DFT results

* Sr2Pd4Ge3Si in P-4m2: DFT-PBEsol D(E) averaged from about 0.4 eV below to about 0.4 eV above EF 0.510 states/eV per atom
* Sn2Pt4YCa in #187, neutral Pt vacancy (V_Pt) (next to 1 Ca, 4 Pt, 3 Sn and 3 Y), cell size N_atoms = 32: DFT-r2SCAN D(E) averaged from about 0.4 eV below to about 0.4 eV above EF 0.473 states/eV per atom
* Nb2PdSe6 in #12: optB88-vdW D(E) averaged from about 0.4 eV below to about 0.4 eV above EF 0.229 states/eV per atom
* Mg3Y3IrPt2 in P31m, neutral Ir interstitial, 27-atom cell: DFT-HSE06 D(E) averaged from about 0.4 eV below to about 0.4 eV above EF 0.486 states/eV per atom
* Bi5S8 in #216, Se dopant on a S site (Se_S) (3-fold site), 1 in every 16 substituted: OFR2 (remark: doubtful: the cell's symmetry or starting geometry may have kept it from a lower structure) D(E) averaged from about 0.4 eV below to about 0.4 eV above EF 0.344 states/eV per atom
* GaIn2Ag9 in #123, neutral In vacancy (V_In), cell size N_atoms = 24: r2SCAN+SOC D(E) averaged from about 0.4 eV below to about 0.4 eV above EF 0.303 states/eV per atom
* G-phase Al16Co7Ti6, Zn dopant on a Co site (Zn_Co) (site 1 of 2), 1 in every 7 substituted: DFT-r2SCAN D(E) averaged from about 0.4 eV below to about 0.4 eV above EF 0.540 states/eV per atom
* PdCaBa3 in #166: DFT-PBEsol D(E) averaged from about 0.4 eV below to about 0.4 eV above EF 0.903 states/eV per atom
* TaHfC2 in #166, neutral Hf vacancy (V_Hf), cell size N_atoms = 28: rSCAN D(E) averaged from about 0.4 eV below to about 0.4 eV above EF 0.185 states/eV per atom
* IrSn2 in Fm-3m, Pd substituting for Ir, 1 in 8: vdW-DF-cx D(E) averaged from about 0.4 eV below to about 0.4 eV above EF 0.415 states/eV per atom
* PbPd3Mg2 in #12: DFT-PBEsol D(E) averaged from about 0.4 eV below to about 0.4 eV above EF 0.376 states/eV per atom, Voigt–Reuss–Hill shear modulus 30.29 GPa, VRH Young's modulus 83.23 GPa, Poisson's ratio (Voigt–Reuss–Hill average) 0.374, polycrystalline P-wave velocity 3.983 km s⁻¹, transverse elastic wave velocity in the polycrystal 1.788 km s⁻¹
* MnTa3Mg4N8 in #166: DFT-r2SCAN D(E) averaged from about 0.4 eV below to about 0.4 eV above EF 0.254 states/eV per atom, spin polarization around the Fermi energy 31.38 %, maximum spin magnetic moment on a single atom 3.973 μ_B